Simulation summary

With PBEsol, we obtain for trigonal Ti2MnF9 in P-3m1, No. 164 an E_form of -3.12 eV per atom.

With MACE-MPA-0+D3(BJ) (machine-learned potential), we obtain for monoclinic C16H8Br2As2O2 in P21/c, No. 14 a ν_VRH of 0.346.

With r²SCAN, we obtain for Pt5Cu2Al7 in Cmmm (-0.8% biaxial strain in the (001) plane) a unit cell dimension a of 4.078 Å, a cell length b of 28.56 Å, a c-axis lattice parameter of 3.341 Å, a crystal density of 11.02 g/cm³, an average nearest-neighbor distance of 2.614 Å and a d_min(Cu–first shell) of 2.602 Å.

Calculations on monoclinic RhCo2Ni8 in C2/m, No. 12 ((010) plane strained biaxially by -1.6%) with PBEsol yield a maximum first-shell bond length around nickel of 2.520 Å and a strain along the (010) plane normal of 1.863 %.